Computed values

Compound  Case  Theory  Remark  Result
interstitial F in amorphous In-Zn oxide (In:Zn = 2:1)  at a site where it rests at charge -1 as a fluoride ion, with F bonded to In at 2.13 Å, In at 2.23 Å, In at 2.44 Å, Fermi level at the conduction band minimum, against ½F2  HISS  a learned potential made the glass; not checked against measurements; one site in one model  E^f (q = -1) -3.50 eV
Si-terminated IrSi(011) slab (axes b < a < c) carrying adsorbed Ir(CH2CHCH2)2(CH2CHCH)  -  optB88-vdW//rev-vdW-DF2  the same calculation in rev-vdW-DF2 missed its lab check  formation energy (reference species: Ir(s), CH4(g), H2(g)) 7.87 eV
CH3O adsorbed on Si-terminated MnP-type RhSi(011) (axes b < a < c)  -  rev-vdW-DF2  this method missed its lab check  E_f [CH4(g)/H2O(g)/H2(g) reference] -0.18 eV
cyclo[CCHCHCHCH] adsorbed on Si-terminated TiSi(210) (axes b < c < a)  -  rev-vdW-DF2  this method missed its lab check  E_form using CH4 gas and H2 gas as references 4.79 eV
CHCCH adsorbed on Si-terminated TaSi2(10-12)  -  RPBE//rev-vdW-DF2  the same calculation in rev-vdW-DF2 missed its lab check; the surface itself rearranges  E_form using CH4 gas and H2 gas as references 4.13 eV
adsorbed cyclo[C(C(C)(CH3))CCC(C)CHCH] on the Ru(0001) surface  -  rev-vdW-DF2  this method missed its lab check  E_form using CH4 gas and H2 gas as references 10.46 eV
Al-terminated γ-TiAl(110) slab with an adsorbed titanium atom  -  RPBE//rev-vdW-DF2  the same calculation in rev-vdW-DF2 missed its lab check  ΔE_form vs. Ti(s) 0.46 eV
CH2CHCH/Ir(211) adsorption system  -  RPBE//rev-vdW-DF2  the same calculation in rev-vdW-DF2 missed its lab check  E_form using CH4 gas and H2 gas as references 2.57 eV